Simulation summary

| formula | space group | functional | CBM effective mass [mₑ] |
|---|---|---|---|
| monoclinic Mg3Zn2Cd3Se8 | Pm, No. 6 | DFT (r2SCAN) | 0.15 |
| lithium fluoride (LiF) | - | DFT (LDA) | 0.98 |